First-principles data

uncovered (110) face of tungsten, surface W atom (bonded to 10 W, and to 2 C and W of the adsorbate; 0.1 Å above the adsorbate-free surface's top heavy atom) beside intact adsorbed W(CO)6, adsorption density 0.88 nm⁻² by r2SCAN on r2SCAN+rVV10 geometries (remark: partly dissociated, with a bond stretched by over 18%; at best metastable, as a reacted form is lower) => Bader charge of W (ground state) 0.51 e, Bader charge of W (with the core hole, counting its charge) -0.07 e